Cl segregated to the coincidence interface between W(001) and TiN(001) (one solute atom per 0.80 nm², matched at 8:9 surface cells, rotated by 45°, TiN strained by -0.2% and -0.2%) was studied in RPBE (remark: not checked against measurements; an idealized interface, with no sites tried inside the TiN), where its ΔE_seg for the most stable segregation site, bulk W substitutional reference (negative = attractive) equals -3.65 eV.
Within PBEsol, aluminum solute at the Σ5 (210)[001] coincidence-site-lattice symmetric tilt boundary in bcc tungsten (one solute atom per 0.90 nm²) (remark: the same calculation in r2SCAN missed its lab check) is found to have a ΔE_seg for the most stable segregation site, bulk W substitutional reference (negative = attractive) of -0.76 eV.